Calculated properties

Compound & System & Method & Remark & Harmonic vibrational frequency [1/cm] \\
\hline
α-cristobalite SiO2(101) with 4.9 single silanols per nm² & band of the bend of OH bonded to Si (the higher in wavenumber of 2 such; one mode per cell) at the reacting site before the step O-Ru(C5H5)* + HCOOH → O-Ru(O2CH)* + CpH (earlier: RuCp2 binds at O-H and loses Cp as CpH), 1.6 nm² cell & rev-vdW-DF2 & such values missed their lab check in r2SCAN+rVV10 & 1037 \\